{"formula": "Mg₂NbPt₃Sb₃", "sg": "Cc", "xc": "DFT-r2SCAN", "volume [Å³/atom]": 20.7}